Computed values

Calculations on Cu4MnCl6F (F-43m, No. 216) with r2SCAN+U yield an absorption of a small sphere in water (400 to 700 nm) of 1.7 μm²/μm³ and an absorption of a small sphere in water (700 to 1350 nm) of 1.9 μm²/μm³.
Calculations on RhIrZn4Ge2 (P-6m2, No. 187) with r²SCAN yield an absorption of a small sphere in water (400 to 700 nm) of 12 μm²/μm³ and an absorption of a small sphere in water (700 to 1350 nm) of 5.4 μm²/μm³.
Calculations on YPt2Zn4 (P42/mnm, No. 136) with r²SCAN yield an absorption of a small sphere in water (400 to 700 nm) of 19 μm²/μm³ and an absorption of a small sphere in water (700 to 1350 nm) of 4.8 μm²/μm³.
With r²SCAN, we obtain for Mo3Al2Ge4 (C2, No. 5) an absorption of a small sphere in water (400 to 700 nm) of 7.5 μm²/μm³ and an absorption of a small sphere in water (700 to 1350 nm) of 2.3 μm²/μm³.
Calculations on La4SbAsS2 (P2/m, No. 10) with r2SCAN+rVV10 yield an absorption of a small sphere in water (400 to 700 nm) of 11 μm²/μm³ and an absorption of a small sphere in water (700 to 1350 nm) of 18 μm²/μm³.
With r²SCAN, we obtain for Hf3TaC4 (Cmmm, No. 65) an absorption of a small sphere in water (400 to 700 nm) of 12 μm²/μm³ and an absorption of a small sphere in water (700 to 1350 nm) of 13 μm²/μm³.
With r²SCAN, we obtain for LaYMg14 (P-6m2, No. 187) an absorption of a small sphere in water (400 to 700 nm) of 16 μm²/μm³ and an absorption of a small sphere in water (700 to 1350 nm) of 2.6 μm²/μm³.
Calculations on YAlSn (Cmcm) with r²SCAN yield an absorption of a small sphere in water (400 to 700 nm) of 12 μm²/μm³ and an absorption of a small sphere in water (700 to 1350 nm) of 4.5 μm²/μm³.
Calculations on Ca2ZnSn (Amm2) with r²SCAN yield an absorption of a small sphere in water (400 to 700 nm) of 22 μm²/μm³ and an absorption of a small sphere in water (700 to 1350 nm) of 5.8 μm²/μm³.
With r²SCAN, we obtain for Sc2TiMnSi2 (P-4m2) an absorption of a small sphere in water (400 to 700 nm) of 16 μm²/μm³ and an absorption of a small sphere in water (700 to 1350 nm) of 5.2 μm²/μm³.
With r²SCAN, we obtain for LaScPd2Si2 (P-3m1) an absorption of a small sphere in water (400 to 700 nm) of 16 μm²/μm³ and an absorption of a small sphere in water (700 to 1350 nm) of 8.3 μm²/μm³.
Calculations on Sr2Pt4ZnGa3 (P-4m2, No. 115) with r²SCAN yield an absorption of a small sphere in water (400 to 700 nm) of 26 μm²/μm³ and an absorption of a small sphere in water (700 to 1350 nm) of 5.4 μm²/μm³.
Calculations on Nb2MnRu (P4/mmm) with r²SCAN yield an absorption of a small sphere in water (400 to 700 nm) of 7.5 μm²/μm³ and an absorption of a small sphere in water (700 to 1350 nm) of 4.2 μm²/μm³.
With r²SCAN, we obtain for Y3Mg3CuAgAl (P-6) an absorption of a small sphere in water (400 to 700 nm) of 25 μm²/μm³ and an absorption of a small sphere in water (700 to 1350 nm) of 5.4 μm²/μm³.
With r²SCAN, we obtain for HfMoCr4 (F-43m, No. 216) an absorption of a small sphere in water (400 to 700 nm) of 7.6 μm²/μm³ and an absorption of a small sphere in water (700 to 1350 nm) of 2.4 μm²/μm³.
Calculations on ordered Ta0.5Nb0.5Se2 (C2/m, No. 12) with r2SCAN+rVV10 yield an absorption of a small sphere in water (400 to 700 nm) of 21 μm²/μm³ and an absorption of a small sphere in water (700 to 1350 nm) of 6.4 μm²/μm³.